DFT results

Ag2NiInF7 [Imma] was studied in r2SCAN+U, where its 11 component of the elastic stiffness tensor in Voigt notation equals 140 GPa, its 12 component of the elastic stiffness tensor in Voigt notation equals 71.6 GPa, its 13 component of the elastic stiffness tensor in Voigt notation equals 56.0 GPa, its 22 component of the elastic stiffness tensor in Voigt notation equals 105 GPa, its 23 component of the elastic stiffness tensor in Voigt notation equals 59.1 GPa and its 33 component of the elastic stiffness tensor in Voigt notation equals 89.6 GPa.
Within r2SCAN, Y5Pd4In [P4/mmm] is found to have an imaginary part of the interband dielectric function at 0.5 eV of 53, an imaginary part of the interband dielectric function at 0.75 eV of 20, an imaginary part of the interband dielectric function at 1 eV of 16, an imaginary part of the interband dielectric function at 1.25 eV of 15, an imaginary part of the interband dielectric function at 1.5 eV of 16 and an imaginary part of the interband dielectric function at 2 eV of 11.
Within HSE06, Na4LiFeF8 [Cmmm] is found to have a magnitude of the largest Fe magnetic moment within atomic spheres of 4.11 Bohr magnetons.
Within r2SCAN+rVV10, KGaBr6 [P1] is found to have a mh at 16° to the (100) plane normal of 4.8 m_0, a mh* at 22° from [011] of 7.6 m_0 and an effective hole mass along a direction tilted 21° from the normal to the a–b plane of 12 m_0.
Within HSE06, KGd(CO3)F2 [Fddd] is found to have a calculated lowest direct bandgap of 6.86 eV.
Within r2SCAN+rVV10, RbCrSnTe3 [P2_1/m, no. 11] is found to have a number of electrons in occupied 4p states per Rb atom of 6.0, a normalized first moment of the occupied Rb 4p projected density of states about the VBM of -12.30 eV, a number of electrons in occupied 3d states per Cr atom of 4.8, a normalized first moment of the occupied Cr 3d projected density of states about the VBM of -2.44 eV, a number of electrons in occupied 5s states per Sn atom of 1.6 and a normalized first moment of the occupied Sn 5s projected density of states about the VBM of -7.02 eV.
K3LiPa2Se6 [C2/m, no. 12] was studied in HSE06, where its calculated lowest direct bandgap equals 2.36 eV.
Within r2SCAN+rVV10, Tl2LaAcSe4 [P2/m] is found to have a formation energy of -1.64 eV atom⁻¹.